First-principles data

15R-SiC, Ru-on-Si substitution (site 2 of 5), site fraction 1/20 | OFR2 (remark: doubtful: it includes the strain energy of another functional's geometry) | substitutional energy 3.8 eV